Q: What does r2SCAN+rVV10 give for a freestanding Hf0.5Zr0.5O2 membrane with (011) faces and 8 cation layers, derived from the monoclinic P21/c polymorph (Hf and Zr planes interleaved one by one, top and bottom faces each gaining 3 O as peroxide per 38 Å² cell) (remark: not checked against measurements)?
A: The ⟨d_bond⟩ in cation layer 1 from the higher-E_vac face is 2.133 angstrom, the ⟨d_bond⟩ in cation layer 2 from the higher-E_vac face is 2.139 angstrom, the ⟨d_bond⟩ in cation layer 3 from the higher-E_vac face is 2.140 angstrom, the ⟨d_bond⟩ in cation layer 4 from the higher-E_vac face is 2.135 angstrom, the ⟨d_bond⟩ in cation layer 5 from the higher-E_vac face is 2.133 angstrom and the ⟨d_bond⟩ in cation layer 6 from the higher-E_vac face is 2.142 angstrom.

Task: estimate the r2SCAN+rVV10 result for C2/m β-Ga2O3 as a free-standing (010) film of 10 cation layers (indexing cell: 12.2 × 3.0 × 5.8 Å, surface substitution: 3 O by 2 N, substitutions per face: 2 per 69 Å² cell) (remark: not checked against measurements; it may have no barrier to the lower form; only metastable).
Answer: ⟨d_bond⟩ in cation layer 1 from the higher-E_vac face 1.873 angstrom, ⟨d_bond⟩ in cation layer 2 from the higher-E_vac face 1.926 angstrom, ⟨d_bond⟩ in cation layer 3 from the higher-E_vac face 1.895 angstrom, ⟨d_bond⟩ in cation layer 4 from the higher-E_vac face 1.924 angstrom, ⟨d_bond⟩ in cation layer 5 from the higher-E_vac face 1.928 angstrom and ⟨d_bond⟩ in cation layer 6 from the higher-E_vac face 1.928 angstrom

Task: estimate the r2SCAN+rVV10 result for a freestanding ZrO2 membrane with (101) faces and 8 cation layers, derived from the monoclinic P21/c polymorph (42 Å² surface cell, 3 H2O added to each of the top and bottom faces) (remark: not checked against measurements).
Answer: average bond length in cation layer 1 from the surface (averaged over both surfaces) 2.111 angstrom, average bond length in cation layer 2 from the surface (averaged over both surfaces) 2.146 angstrom, average bond length in cation layer 3 from the surface (averaged over both surfaces) 2.141 angstrom and average bond length in cation layer 4 from the surface (averaged over both surfaces) 2.141 angstrom

Task: estimate the r2SCAN+rVV10 result for an unsupported 5-cation-layer HfO2 (111) slab cleaved from the cubic Fm-3m phase (44 Å² surface cell, 1 HF added to each of the top and bottom faces) (remark: not checked against measurements; the film left that phase as it relaxed, and what it became depends on the search).
Answer: average bond length in cation layer 1 from the surface (averaged over both surfaces) 2.118 angstrom, average bond length in cation layer 2 from the surface (averaged over both surfaces) 2.146 angstrom and average bond length in cation layer 3 from the surface (averaged over both surfaces) 2.150 angstrom